crystal; case; theory; remark; ¹⁷O quadrupolar coupling constant C_Q [MHz]
low-density amorphous structure of InGaZnO4 at 5.53 grams per cubic centimetre; "O atom (bonded to 1 In, 1 Ga and 1 Zn; 3.85 Å from the defect) at an O vacancy holding two H (charge +2; as one H on metal and a hydroxyl; the missing O was bonded to 1 In and 2 Ga; nearest metals Ga at 1.7 Å, In at 2.2 Å, Ga at 2.5 Å, Zn at 3.0 Å and Ga at 3.5 Å)"; LAK on r2SCAN geometries; "such values missed their lab check; a learned potential made the glass"; 5.24